crystal, symmetry, method, remark, elastic constant C11 [GPa], elastic constant C12 [GPa], elastic constant C13 [GPa], elastic constant C33 [GPa], elastic constant C44 [GPa], elastic constant C66 [GPa]
beta-sodium borohydride, "P4_2/nmc, No. 137", SCAN, "in the model cell's axes, which needn't be the real crystal's", 47.8, 10.4, 13.1, 52.7, 8.9, 9.0